First-principles data

We ran r²SCAN on C15 ScNi₂ (remark: without LO-TO splitting) and found that its maximum zone-center phonon frequency (no LO-TO splitting) is 330 cm-1.
We ran LDA on Cu3Co (Cmmm) (remark: doubtful) and found that its mean density of states in a window of roughly ±0.2 eV centred on E_F is 0.725 states/eV per atom.
We ran GGA-PBE on Sr2SnNbO6 (P4/mmm) and found that its ΔH_f is -2.46 eV per atom.
We ran GGA-PBEsol on indium antimonide (InSb) and found that its compression modulus is 43 GPa. As measured, InSb (F-43m) has a bulk modulus of 47 GPa (zincblende).
We ran LDA on PbCdSSe (R3m, rhombohedral) and found that its reciprocal of the direction-averaged inverse hole effective mass is 0.437 m_0.
We ran GGA-PBEsol on BST50 (BaSrTi₂O₆) (Cm, monoclinic) ((001)-plane biaxial strain: +2%, cell clamped out of plane) (remark: without LO-TO splitting) and found that its maximum zone-center phonon frequency (no LO-TO splitting) is 694 cm-1.
We ran GGA-PBE on W₂MoN₃ (P6̄m2, hexagonal) (under biaxial strain of +2% in the (0001) plane) and found that its mean density of states in a window of roughly ±0.2 eV centred on E_F is 0.552 states/eV per atom, its strain-induced change in total energy is 16.03 meV per atom and its mean biaxial stress (tension positive) is 11.76 GPa.
When bismuth arsenate (BiAsO₄) (Cmmm, orthorhombic) is calculated with GGA-PBEsol, the ΔH_f is -1.12 eV per atom. In the lab, BiAsO4 (phase not stated) shows a formation enthalpy of -795.21 kJ/mol (298.15 K).